First-principles data

Compound; Space group; Method; Colour CIELAB (L*); Colour CIELAB (a*); Colour CIELAB (b*); Colour CIELAB (C*)
Hf2 Re1 Rh1; Fm-3m; r²SCAN; 78; 2; 10; 10
Ca2 Pt1 Rh3 Sn4; P-4m2; r²SCAN; 78; 3; 9; 9
ordered Zr₀.₅Ti₀.₅Rh₂Zn; P4/mmm; r²SCAN; 71; 13; -11; 17
TiNb4Mo3; Pmmm; r²SCAN; 81; 1; 2; 2
Ga6 In2 Mg1; P6/mmm; r²SCAN; 96; 0.00; 0.00; 0.00
Rb3 Sb3 Sn1; Cm; r2SCAN+rVV10; 65; -1; -3; 3
Al4 Ga1 W1; P6₃22; r²SCAN; 81; -4; 1; 4
Mg1 Pd1 Sr1; Pnma; r²SCAN; 83; 0.00; 8; 8
SrZn11; I41/amd; r²SCAN; 89; -1; 0.00; 1
NbVGe4; C2/m; r²SCAN; 79; -2; -1; 2
Al1 Ga2 Mg5; P6₃/mmc; r²SCAN; 90; -3; -1; 3
N1 Nb3 Zn1; Cmcm; r²SCAN; 79; 1; 2; 2